Computed values

AM05 run on Hf4ZnAlN2 [P-6m2], (11-20) surface, 4.8 Å film (remark: doubtful: it includes the strain energy of another functional's geometry) finished: surface energy = 2.27 J/m^2
MACE-MPA-0 (machine-learned potential) run on CaBi₂O₄ [Fdd2, no. 43], (110) slab, thickness t = 8.2 Å finished: surface energy = 0.26 J/m^2
MACE-MPA-0 (machine-learned potential) run on Y₃Pt₂AuZn₃ [P6̄2m, no. 189], (101̄0) slab, thickness t = 6.3 Å finished: surface energy = 1.28 J/m^2
HSE06 run on Mg₂PdAu₈ [C2/m, no. 12], (001) slab, thickness t = 18.6 Å (remark: doubtful: it includes the strain energy of another functional's geometry) finished: surface energy = 1.07 J/m^2
TM run on Pd₂AgCu₃ [P4/mmm, no. 123], (101) slab, thickness t = 8.5 Å (remark: doubtful: it includes the strain energy of another functional's geometry) finished: surface energy = 2.08 J/m^2
HISS run on CsRbZn2P2 [P-3m1], (11-20) surface, 8.1 Å film (remark: doubtful: it includes the strain energy of another functional's geometry) finished: surface energy = 0.39 J/m^2
BEEF-vdW run on Sr₂NiCu [R3m, no. 160], (112̄0) slab, thickness t = 4.2 Å (remark: doubtful: it includes the strain energy of another functional's geometry) finished: surface energy = 0.63 J/m^2
r2SCAN run on Fe2Co2PtNi [P-3m1], (10-10) surface, 3.5 Å film (remark: doubtful: it includes the strain energy of another functional's geometry) finished: surface energy = 2.25 J/m^2
HSE06 run on Co2CuAl3 [P4/mmm], (101) surface, 10.8 Å film (remark: doubtful: it includes the strain energy of another functional's geometry) finished: surface energy = 2.46 J/m^2
r2SCAN run on Sc4RhInGa2 [R-3m], (10-10) surface, 4.1 Å film finished: surface energy = 1.37 J/m^2
r²SCAN+SOC run on Ag₃Al [C2/m, no. 12], (100) slab, thickness t = 8.0 Å (remark: doubtful: it includes the strain energy of another functional's geometry) finished: surface energy = 1.10 J/m^2
PBEsol run on SrLa₃Zn₂ [P4/mmm, no. 123], (101) slab, thickness t = 7.2 Å finished: surface energy = 0.85 J/m^2
WC run on Sr₃SSe₂ [Immm, no. 71], (010) slab, thickness t = 12.3 Å finished: surface energy = 0.45 J/m^2
mBEEF run on BaRhO₆I [P312, no. 149], (112̄0) slab, thickness t = 7.9 Å (remark: doubtful: it includes the strain energy of another functional's geometry) finished: surface energy = 0.98 J/m^2
MACE-MPA-0 (machine-learned potential) run on Ti₃Al₇ [C2/m, no. 12], (110) slab, thickness t = 3.7 Å finished: surface energy = 1.70 J/m^2
HSE06 run on Ba₃Pd₇In₂ [C2/m, no. 12], (100) slab, thickness t = 14.0 Å (remark: doubtful: it includes the strain energy of another functional's geometry) finished: surface energy = 0.82 J/m^2
HSE03 run on InAl₅ [P4/mmm, no. 123], (110) slab, thickness t = 6.3 Å (remark: doubtful: it includes the strain energy of another functional's geometry) finished: surface energy = 0.70 J/m^2
r²SCAN+SOC run on Ta₄Nb₅ [P3̄m1, no. 164], (101̄0) slab, thickness t = 8.0 Å (remark: doubtful: it includes the strain energy of another functional's geometry) finished: surface energy = 2.63 J/m^2
r2SCAN run on Cu2InSn [Pmmn], (001) surface, 14.3 Å film finished: surface energy = 0.90 J/m^2
PBEsol run on CaAg₂TeSe₄ [Imma, no. 74], (110) slab, thickness t = 5.7 Å finished: surface energy = 0.25 J/m^2
WC run on ordered Mg₀.₄Cd₀.₆Se₀.₄Te₀.₆ [I4̄m2, no. 119], (100) slab, thickness t = 6.7 Å (remark: doubtful: it includes the strain energy of another functional's geometry) finished: surface energy = 0.38 J/m^2
optB86b-vdW run on Sn2HgBi2 [P-1], (001) surface, 23.0 Å film (remark: doubtful: it includes the strain energy of another functional's geometry) finished: surface energy = 0.66 J/m^2
PBEsol run on Ti₂V₃Si₄ [P2₁/c, no. 14], (010) slab, thickness t = 12.8 Å finished: surface energy = 2.76 J/m^2
LDA run on Ba₂Al [C2/m, no. 12], (110) slab, thickness t = 8.8 Å (remark: doubtful: it includes the strain energy of another functional's geometry) finished: surface energy = 0.35 J/m^2